* low-density amorphous InGaZnO₄ (5.53 g/cm³), O atom (bonded to 1 In, 1 Ga and 2 Zn; 3.21 Å from the defect) at an O vacancy holding two H (charge +2; as one H on metal and a hydroxyl; the missing O was bonded to 3 In and 1 Ga; nearest metals Ga at 1.9 Å, In at 2.3 Å, In at 2.4 Å, In at 2.6 Å and In at 3.5 Å): HSE06 on r²SCAN geometries (remark: such values missed their lab check; a learned potential made the glass; includes a lasting rearrangement of the glass) quadrupole coupling C_Q of ¹⁷O 1.73 MHz
* non-crystalline In–Ga–Zn oxide with [In]:[Ga]:[Zn] = 2:3:1, O atom (bonded to 1 In and 2 Ga; 3.66 Å from the defect) at interstitial H (charge +1; as a hydroxyl; nearest metals Ga at 2.4 Å, In at 2.6 Å, In at 2.9 Å, Zn at 3.0 Å and Ga at 3.1 Å): r2SCAN (remark: such values missed their lab check; a learned potential made the glass; includes a lasting rearrangement of the glass) quadrupole coupling C_Q of ¹⁷O 5.38 MHz, field-gradient asymmetry η 0.05
* non-crystalline In–Ga–Zn oxide with [In]:[Ga]:[Zn] = 3:2:1, O atom (bonded to 1 In and 2 Ga; 2.70 Å from the defect) at an O vacancy (charge +2; the missing O was bonded to 2 In and 1 Ga; nearest metals In at 2.2 Å, Ga at 2.3 Å, In at 2.6 Å, In at 3.0 Å and Ga at 3.4 Å): LAK on r²SCAN geometries (remark: such values missed their lab check; a learned potential made the glass) quadrupole coupling C_Q of ¹⁷O 5.31 MHz
* non-crystalline In–Ga–Zn oxide with [In]:[Ga]:[Zn] = 4:1:1, O atom (bonded to 2 In and 1 Ga at 1.88 to 2.13 Å), pristine structure from quench run 1: HSE06 on r²SCAN geometries (remark: such values missed their lab check; a learned potential made the glass) quadrupole coupling C_Q of ¹⁷O 4.81 MHz
* amorphous In-Ga-O with In:Ga = 1:1, O atom (bonded to 1 In and 2 Ga; 2.55 Å from the defect) at interstitial H (charge -1; as H on metal; nearest metals Ga at 1.7 Å, In at 2.0 Å, Ga at 2.7 Å, In at 3.3 Å and In at 3.3 Å): r2SCAN (remark: such values missed their lab check; a learned potential made the glass; usually not the lowest form at this charge) quadrupole coupling C_Q of ¹⁷O 6.53 MHz, field-gradient asymmetry η 0.32
* amorphous In-Zn-O with In:Zn = 1:3, O atom (bonded to 1 In and 3 Zn; 3.01 Å from the defect) at an O vacancy (charge 0; the missing O was bonded to 2 In and 2 Zn; nearest metals In at 1.7 Å, Zn at 2.3 Å, In at 2.5 Å, Zn at 2.6 Å and Zn at 3.1 Å): HSE06 on r²SCAN geometries (remark: such values missed their lab check; a learned potential made the glass; it may ionize in a larger cell; includes a lasting rearrangement of the glass) quadrupole coupling C_Q of ¹⁷O 2.78 MHz
* non-crystalline In–Ga–Zn oxide with [In]:[Ga]:[Zn] = 1:1:2, O atom (bonded to 1 Ga and 2 Zn; 2.93 Å from the defect) at an O vacancy holding one H (charge -1; as H on metal; the missing O was bonded to 2 Ga and 1 Zn; nearest metals In at 1.8 Å, Zn at 2.1 Å, Ga at 2.7 Å, In at 3.0 Å and Ga at 3.1 Å): LAK on r²SCAN geometries (remark: such values missed their lab check; a learned potential made the glass; it may ionize in a larger cell; metals trap two of the electrons, and in HSE06 such forms are almost never as stable as charge +1; the sign means little, as η is near 1) quadrupole coupling C_Q of ¹⁷O -3.98 MHz
* non-crystalline In–Ga–Zn oxide with [In]:[Ga]:[Zn] = 2:2:1, O atom (bonded to 1 In, 1 Ga and 2 Zn; 3.64 Å from the defect) at interstitial H (charge -1; as H on metal; nearest metals Zn at 1.9 Å, In at 1.9 Å, In at 2.1 Å, In at 3.2 Å and In at 3.3 Å): HSE06 on r²SCAN geometries (remark: such values missed their lab check; a learned potential made the glass; usually not the lowest form at this charge) quadrupole coupling C_Q of ¹⁷O 4.49 MHz
* amorphous In-Ga-O with In:Ga = 3:1, O atom (bonded to 4 In; 3.17 Å from the defect) at interstitial H (charge +1; as a hydroxyl; nearest metals In at 2.5 Å, In at 2.6 Å, In at 2.8 Å, In at 2.9 Å and In at 2.9 Å): HSE06 on r²SCAN geometries (remark: such values missed their lab check; a learned potential made the glass) quadrupole coupling C_Q of ¹⁷O -0.86 MHz
* non-crystalline In–Ga–Zn oxide with [In]:[Ga]:[Zn] = 10:1:1, O atom (bonded to 3 In and 1 Ga; to 2 In, 1 Ga and 1 Zn without the defect; 3.68 Å from the defect) at an O vacancy (charge +2; the missing O was bonded to 2 In and 1 Ga; nearest metals In at 2.0 Å, In at 2.2 Å, Ga at 2.3 Å, In at 3.6 Å and Zn at 3.8 Å): r2SCAN (remark: such values missed their lab check; a learned potential made the glass; includes a lasting rearrangement of the glass) quadrupole coupling C_Q of ¹⁷O 1.67 MHz, field-gradient asymmetry η 0.49
* non-crystalline In–Ga–Zn oxide with [In]:[Ga]:[Zn] = 5:1:3, O atom (bonded to 1 In, 1 Ga and 2 Zn; 2.86 Å from the defect) at an O vacancy (charge 0; the missing O was bonded to 2 In, 1 Ga and 1 Zn; nearest metals Ga at 1.8 Å, In at 2.1 Å, In at 2.1 Å, Zn at 2.5 Å and Ga at 3.5 Å): HSE06 on r²SCAN geometries (remark: such values missed their lab check; a learned potential made the glass) quadrupole coupling C_Q of ¹⁷O -3.33 MHz
* amorphous Ga₂O₃ (a-Ga₂O₃), O atom (neighbours Ga at 1.83 Å (which has 4 O), Ga at 1.86 Å (4 O), Ga at 1.96 Å (6 O); 3.93 Å from the defect) at an O vacancy holding one H (charge -1; as H on metal; the missing O was bonded to 4 Ga; nearest metals Ga at 1.2 Å, Ga at 1.5 Å, Ga at 3.2 Å, Ga at 3.4 Å and Ga at 3.4 Å): r2SCAN (remark: such values missed their lab check; a learned potential made the glass; metals trap two of the electrons, and in HSE06 such forms are almost never as stable as charge +1) quadrupole coupling C_Q of ¹⁷O 3.80 MHz, field-gradient asymmetry η 0.59
* non-crystalline In–Ga–Zn oxide with [In]:[Ga]:[Zn] = 3:1:2, O atom (neighbours Ga at 1.87 Å (which has 4 O), In at 2.15 Å (5 O), In at 2.17 Å (5 O); 2.83 Å from the defect) at an O vacancy holding one H (charge +1; as H on metal; the missing O was bonded to 1 In, 1 Ga and 2 Zn; nearest metals Zn at 2.0 Å, Zn at 2.0 Å, In at 2.5 Å, Ga at 2.9 Å and Ga at 3.2 Å): HSE06 on r²SCAN geometries (remark: such values missed their lab check; a learned potential made the glass) quadrupole coupling C_Q of ¹⁷O 4.38 MHz, field-gradient asymmetry η 0.44
* non-crystalline In–Ga–Zn oxide with [In]:[Ga]:[Zn] = 1:1:4, O atom (bonded to 2 In and 1 Zn; 3.16 Å from the defect) at interstitial H (charge -1; as H on metal; nearest metals Zn at 1.6 Å, Zn at 1.7 Å, Zn at 2.9 Å, Ga at 3.2 Å and In at 3.5 Å): LAK on r²SCAN geometries (remark: such values missed their lab check; a learned potential made the glass; usually not the lowest form at this charge; includes a lasting rearrangement of the glass) quadrupole coupling C_Q of ¹⁷O 4.47 MHz
* amorphous In₂O₃ (a-In₂O₃), O atom (bonded to 4 In; 3.98 Å from the defect) at an O vacancy holding two H (charge +2; as one H on metal and a hydroxyl; the missing O was bonded to 4 In; nearest metals In at 1.9 Å, In at 2.2 Å, In at 2.3 Å, In at 2.5 Å and In at 3.7 Å): LAK on r²SCAN geometries (remark: such values missed their lab check; a learned potential made the glass) quadrupole coupling C_Q of ¹⁷O 1.92 MHz
* non-crystalline In–Ga–Zn oxide with [In]:[Ga]:[Zn] = 1:3:2, O atom (bonded to 2 Ga and 1 Zn at 1.81 to 2.02 Å), pristine structure from quench run 4: r²SCAN with semicore states (remark: such values missed their lab check; a learned potential made the glass) quadrupole coupling C_Q of ¹⁷O 5.57 MHz
* non-crystalline In–Ga–Zn oxide with [In]:[Ga]:[Zn] = 5:1:6, O atom (bonded to 4 In; 2.71 Å from the defect) at interstitial H (charge -1; as H on metal; nearest metals Zn at 1.7 Å, Zn at 1.8 Å, In at 2.6 Å, In at 2.9 Å and Ga at 3.0 Å): r2SCAN (remark: such values missed their lab check; a learned potential made the glass; usually not the lowest form at this charge) quadrupole coupling C_Q of ¹⁷O 3.58 MHz, field-gradient asymmetry η 0.14
* non-crystalline In–Ga–Zn oxide with [In]:[Ga]:[Zn] = 1:3:6, O atom (bonded to 2 Ga and 1 Zn; 3.20 Å from the defect) at interstitial H (charge -1; as H on metal; nearest metals Ga at 1.6 Å, In at 2.4 Å, Zn at 2.9 Å, Ga at 2.9 Å and Ga at 3.0 Å): r2SCAN (remark: such values missed their lab check; a learned potential made the glass; usually not the lowest form at this charge) quadrupole coupling C_Q of ¹⁷O 4.93 MHz, field-gradient asymmetry η 0.78
* non-crystalline In–Ga–Zn oxide with [In]:[Ga]:[Zn] = 3:1:1, O atom (bonded to 4 In; 3.05 Å from the defect) at an O vacancy holding one H (charge +1; as H on metal; the missing O was bonded to 2 In and 1 Ga; nearest metals Ga at 1.6 Å, In at 2.2 Å, In at 2.6 Å, In at 3.2 Å and In at 3.6 Å): HSE06 on r²SCAN geometries (remark: such values missed their lab check; a learned potential made the glass) quadrupole coupling C_Q of ¹⁷O 2.50 MHz
* amorphous In-Zn-O with In:Zn = 1:2, O atom (bonded to 1 In and 2 Zn at 1.94 to 2.03 Å), pristine structure from quench run 1: LAK on r²SCAN geometries (remark: such values missed their lab check; a learned potential made the glass) quadrupole coupling C_Q of ¹⁷O 3.41 MHz
* amorphous In-Ga-O with In:Ga = 1:2, O atom (bonded to 2 In and 1 Ga; 3.93 Å from the defect) at an O vacancy (charge 0; the missing O was bonded to 2 In and 2 Ga; nearest metals Ga at 1.8 Å, In at 1.8 Å, Ga at 2.2 Å, In at 2.8 Å and Ga at 3.5 Å): LAK on r²SCAN geometries (remark: such values missed their lab check; a learned potential made the glass; includes a lasting rearrangement of the glass) quadrupole coupling C_Q of ¹⁷O 5.53 MHz
* amorphous Ga-Zn-O with Ga:Zn = 2:1, O atom (bonded to 2 Ga and 1 Zn; 3.85 Å from the defect) at an O vacancy holding two H (charge +2; as one H on metal and a hydroxyl; the missing O was bonded to 3 Ga; nearest metals Ga at 1.6 Å, Ga at 2.0 Å, Ga at 2.3 Å, Zn at 3.1 Å and Ga at 3.2 Å): HSE06 on r²SCAN geometries (remark: such values missed their lab check; a learned potential made the glass) quadrupole coupling C_Q of ¹⁷O 4.95 MHz
* amorphous In-Zn-O with In:Zn = 2:1, O atom (bonded to 3 In and 1 Zn; 2.61 Å from the defect) at an O vacancy (charge 0; the missing O was bonded to 3 In and 1 Zn; nearest metals In at 1.7 Å, Zn at 1.8 Å, In at 2.2 Å, In at 3.0 Å and In at 3.3 Å): HSE06 on r²SCAN geometries (remark: such values missed their lab check; a learned potential made the glass; it may ionize in a larger cell) quadrupole coupling C_Q of ¹⁷O 2.01 MHz
* non-crystalline In–Ga–Zn oxide with [In]:[Ga]:[Zn] = 4:2:3, O atom (bonded to 1 In, 2 Ga and 1 Zn; 2.98 Å from the defect) at interstitial H (charge -1; as H on metal; nearest metals Zn at 1.6 Å, Zn at 2.0 Å, Ga at 2.5 Å, In at 3.2 Å and In at 3.2 Å): HSE06 on r²SCAN geometries (remark: such values missed their lab check; a learned potential made the glass; usually not the lowest form at this charge) quadrupole coupling C_Q of ¹⁷O 3.13 MHz